DFT results

Compound & System & Theory & Remark & Result \\
\hline
bare β-Si$_3$N$_4$ (10$\bar{1}$0) surface & Hf atom (in C6H17HfN3; bonded to 3 N, and to 2 N of the surface) of reacted Hf(NMe2)4 (split into C6H17HfN3 (on N and Si), H (on N) and C2H6N (on Si)), at a coverage of 0.76/nm² & PBEsol ΔSCF on r2SCAN+rVV10 geometries & its lab check passed, but had no case like this; its calibration, in a metal, may not carry over; other products may be lower; less sure, as electrons probably drifted into a level that the hole pulls down; less sure for a transition metal in a compound & Hf 4f7/2 core ionization energy (relative to the vacuum level of the surface with no adsorbate, calibrated using one experimental peak) 21.74 eV \\
bare monoclinic-phase HfO$_2$ (001) substrate & surface Hf atom (bonded to 6 O; 0.9 Å below the adsorbate-free surface's top heavy atom) beside intact adsorbed SiF4, at a coverage of 0.95/nm² & HSE06 ΔSCF on r2SCAN+rVV10 geometries & its lab check passed, but had no case like this; the surface is metastable, as it has a lower form; its calibration, in a metal, may not carry over; at best metastable, as a reacted form is lower; a bond of the surface opens; less sure for a transition metal in a compound & Hf 4f7/2 core ionization energy (relative to the vacuum level of the surface with no adsorbate, calibrated using one experimental peak) 22.24 eV \\
bare monoclinic-phase ZrO$_2$ ($\bar{1}$11) substrate & Hf atom (bonded to 4 I, and to 2 O of the surface) of intact adsorbed HfI4, at a coverage of 0.75/nm² & HSE06 ΔSCF on r2SCAN+rVV10 geometries & its lab check passed, but had no case like this; its calibration, in a metal, may not carry over; less sure for a transition metal in a compound & Hf 4f7/2 core ionization energy (relative to the vacuum level of the surface with no adsorbate, calibrated using one experimental peak) 21.71 eV \\
O/TiN(111) (1 ML in bulk-continuation N sites, 1/3 of the O present as OH) & Hf atom (in C8H27HfN4; bonded to 4 N, and to O of the surface) of reacted Hf(NMe2)4 (turned into C8H27HfN4 (with H3 from the slab, on O)), at a coverage of 0.62/nm² & r2SCAN ΔSCF on r2SCAN+rVV10 geometries & its lab check passed, but had no case like this; an idealized termination; its calibration, in a metal, may not carry over; other products may be lower; less sure for a transition metal in a compound & Hf 4f7/2 core-level binding energy (CLBE, Fermi-level reference, aligned to one measured peak) 17.06 eV \\
NH$_2$-, OH- and NH-terminated amorphous Si$_2$N$_2$O (1.7, 3.4 and 3.4 per nm², respectively) & Hf atom (bonded to 4 O, and to O of the surface) of intact adsorbed Hf(OMe)4, at a coverage of 0.85/nm² & PBEsol ΔSCF on r2SCAN+rVV10 geometries & its lab check passed, but had no case like this; one small patch, and a learned potential made the glass; the surface is metastable, as it has a lower form; its calibration, in a metal, may not carry over; less sure for a transition metal in a compound & Hf 4f7/2 core ionization energy (relative to the vacuum level of the surface with no adsorbate, calibrated using one experimental peak) 20.90 eV \\
SiO$_2$(101) (α-cristobalite, OSiMe3: 2.4 nm⁻², OH: 2.4 nm⁻²) & Hf atom (in a molecule with no bond to the surface; bonded to 4 N) of intact adsorbed Hf(NEtMe)4, at a coverage of 0.61/nm² & PBEsol ΔSCF on r2SCAN+rVV10 geometries & its lab check passed, but had no case like this; one of several forms of this termination; its calibration, in a metal, may not carry over; less sure for a transition metal in a compound & Hf 4f7/2 core ionization energy (relative to the vacuum level of the surface with no adsorbate, calibrated using one experimental peak) 19.23 eV \\